Simulation summary

1. Zn$_{3}$Si$_{2}$S$_{7}$ (space group P1): DFT-r2SCAN magnetization M 0.0 μ_B/atom
2. LiHS (space group Ama2): DFT-PBE magnetization M 0.0 μ_B/atom
3. VIr3 (space group P63/mmc): DFT-PBE magnetization M 0.0 μ_B/atom
4. SrMnSbAs (space group I4/mmm): DFT-r2SCAN magnetization M 0.0 μ_B/atom